Calculated properties

We ran transition-state theory on rev-vdW-DF2//r²SCAN+rVV10 on the reaction [C6H6N]* + Mo(cht)(CO)3 → [C6H6N]Mo(cht)(CO)2* + CO (Mo(cht)(CO)3 = tricarbonyl(cycloheptatriene)molybdenum) at a full inhibitor layer of aniline (bound by aniline + OH* → C6H6N* + H2O; 4.5 per nm²), less one molecule per cell, on amorphous Al2O3 with 7.2 OH per nm² (1.11 nm² cell, gas at 10 Pa) (remark: not checked against measurements; a spectator ligand has slipped on or left its metal; from a constrained structure, not a true saddle; one patch of a glass that a learned potential made; the slab has a lower form; with estimated vibrations) and found that its Arrhenius activation energy of the reaction from the adsorbed state (250 °C) is 2.39 eV, its log10 of the rate constant of the reaction from the adsorbed state in s⁻¹ (250 °C) is -11.2 and its log10 of the reaction probability per collision (250 °C) is -24.3.
When gaseous FeH(CO)3 (name: tricarbonylhydridoiron) is calculated with ωB97M-V//ωB97X-D3(BJ), the Fe 3d share of the orbital emptied by vertical ionization is 88 %, the O 2p share of the orbital emptied by vertical ionization is 6 %, the C 2p share of the orbital emptied by vertical ionization is 6 % and the root-mean-square radius of the orbital emptied by vertical ionization is 1.1 Å.
We ran PBEsol ΔSCF on r²SCAN+rVV10 geometries on a surface Al atom (bonded to 6 Ni and 4 Al; level with the surface's top heavy atom; one of 8 alike) of bare, unpassivated (110) NiAl (remark: its lab check passed, but had no case like this) and found that its core-level Al 2p3/2 binding-energy shift (relative to the substrate's own line) is -0.10 eV.
We ran HSE06 on r²SCAN+rVV10 geometries on Zn/Mo co-doped zinc-blende GaN (6.25% Zn and 2.08% Mo, as fractions of cation sites) (stress-free, Ga44Zn3MoN48 SQS supercell, one configuration) (remark: not checked against measurements) and found that its energy relative to the wurtzite phase is 7.9 meV per formula unit.
We ran PBEsol ΔSCF on r²SCAN+rVV10 geometries on an N atom (in C4H12N2Si; bonded to 2 C and Si) of reacted SiH2(NMe2)2 (split into C4H12N2Si (on Rh) and 2 × H (on Rh)) on adsorbate-free Rh (111) facet (surface coverage 1.01 nm⁻²) (remark: not checked against measurements; other products may be lower) and found that its core-level N 1s binding-energy shift (relative to N bonded to 2 C and Si in gaseous SiH2(NMe2)2, after adding the adsorbate-free surface's work function) is -0.39 eV.
We ran PBE0-D3(BJ) on the gas-phase reaction WF6(SMe2) → WF6 + Me2S and found that its W-S distance to the leaving ligand in the reactant is 2.719 Å, its total Wiberg-Mayer bond order to the leaving ligand is 0.45, its relaxed force constant of the bond that breaks is 64 N/m, its Bader charge on the leaving ligand in the reactant is 0.28 e and its electronic dissociation energy to unrelaxed fragments is 124 kJ/mol.
When TiNiGe (Pnma) (structure optimized with r2SCAN, axes chosen so that c > a > b) is calculated with LAK, the ballistic conductance per area (across the (111) plane) is 0.0699 ×10¹⁵ S/m².
When the band of the Si-N stretch of NH bonded to Hf and Si (mixed with the motion of the slab's own bonds; one mode per cell) at the reacting site after the step N-H* + HfCl4 → N-HfCl3* + HCl on NH2-functionalized (101) face of α-cristobalite SiO2 (4.9 groups/nm²) (computational cell 1.6 nm² in area) is calculated with GGA-PBEsol (remark: such values missed their lab check in r2SCAN+rVV10; one of several forms of this termination; the product may have lower forms), the harmonic wavenumber is 917 cm-1.
We ran G₀W₀@r²SCAN + r²SCAN+rVV10 relaxation energies on a substitutional boron impurity at the sulfur site (B_S) in Ge4Se3S (P-1) (chemically ordered alloy) (remark: not converged with the cell's size; not checked against measurements) and found that its transition level above valence band (+1/-1) is 0.38 eV, its transition level above valence band (-1/-2) is 0.84 eV and its transition level above valence band (-2/-3) is 1.09 eV.
When antipolar o-Hf0.5Zr0.5O2 (Pbca) with 12.5% Sc cation substitution compensated by 3.12% vacancies on the O sublattice (stress-free, Hf14Zr14Sc4O62 SQS supercell, one configuration) is calculated with r²SCAN (remark: not checked against measurements), the shortest edge of the pseudocubic cell is 5.037 Å, the middle edge of the pseudocubic cell is 5.107 Å and the longest edge of the pseudocubic cell is 5.213 Å.
When the gas-phase dissociative ionization e⁻ + Ir(thd) → Ir + thd⁺ (rearranged) + 2 e⁻ (thd: 2,2,6,6-tetramethyl-3,5-heptanedionato) is calculated with PBE0-D3(BJ)//ωB97X-D3(BJ) (remark: not checked against measurements; includes a large, rough spin-orbit shift), the thermochemical threshold energy at 0 K is 9.35 eV.
We ran a collision-limit estimate on CCSD(T)//PBE0-D3(BJ) on the gas-phase reaction WCl5(NEt2) → WCl5 + NEt2 (remark: not checked against measurements; spin-orbit coupling is treated only roughly) and found that its log10 of an upper bound on the high-pressure rate constant in s⁻¹ (200 °C) is -4.0, its log10 of an upper bound on the high-pressure rate constant in s⁻¹ (300 °C) is 0.1 and its log10 of an upper bound on the high-pressure rate constant in s⁻¹ (400 °C) is 3.1.